Calculated properties

The point defect Se(O) in IGZO (InGaZnO4) in P2/m (cation-ordered structure, O site coordinated by 1 Ga + 3 In, average distance 2.15 Å, total magnetic moment 0 μB for q = +6 and 1 μB for q = +5, metastable configuration for q = +6) was studied in DFT-HSE06 (remark: it has rearranged away from the named sites; the same atoms are lower as another defect; a lower electronic state was found; one charge is never the lowest (negative U); an unsure charge correction; from an extrapolated curve; such values missed their lab check), where its reorganization energy in charge state +5, from the optimized geometry of charge state +6 equals 2.29 eV.
Nb on Hf's site next to a vacancy of O in monoclinic HfO2 in P21/c (on the O site with 3 Hf neighbours at a mean 2.08 Å, net spin 1 μB at charge +2 and 0 μB at charge +1) was studied in DD-r2SCAN (remark: a lower electronic state was found; such values missed their lab check), where its reorganization energy in charge state +2, from the optimized geometry of charge state +1 equals 1.05 eV, its Huang–Rhys factor in charge state +2, starting from the geometry of charge state +1 equals 39, its effective mode energy in charge state +2, one-dimensional +2/+1 configuration coordinate equals 22 meV, its reorganization energy in charge state +1, from the optimized geometry of charge state +2 equals 1.07 eV, its Huang–Rhys factor in charge state +1, starting from the geometry of charge state +2 equals 37 and its effective mode energy in charge state +1, one-dimensional +2/+1 configuration coordinate equals 23 meV.
Tc on Ga's site in hexagonal GaN (net spin 2 μB at charge +2 and 1 μB at charge +1) was studied in DFT-r2SCAN (remark: such values missed their lab check), where its reorganization energy in charge state +2, from the optimized geometry of charge state +1 equals 0.48 eV, its Huang–Rhys factor in charge state +2, starting from the geometry of charge state +1 equals 10, its effective mode energy in charge state +2, one-dimensional +2/+1 configuration coordinate equals 39 meV, its reorganization energy in charge state +1, from the optimized geometry of charge state +2 equals 0.47 eV, its Huang–Rhys factor in charge state +1, starting from the geometry of charge state +2 equals 10 and its effective mode energy in charge state +1, one-dimensional +2/+1 configuration coordinate equals 38 meV.
Within DFT-HSE06, the point defect Hf(i) in silicon (Si) (total magnetic moment 3 μB for q = +1 and 2 μB for q = 0) (remark: the spin is unsure; such values missed their lab check) is found to have a reorganization energy in charge state +1, from the optimized geometry of charge state 0 of 0.06 eV, a Huang–Rhys factor in charge state +1, starting from the geometry of charge state 0 of 2.2, an effective mode energy in charge state +1, one-dimensional +1/0 configuration coordinate of 28 meV, a reorganization energy in charge state 0, from the optimized geometry of charge state +1 of 0.05 eV, a Huang–Rhys factor in charge state 0, starting from the geometry of charge state +1 of 2.0 and an effective mode energy in charge state 0, one-dimensional +1/0 configuration coordinate of 28 meV.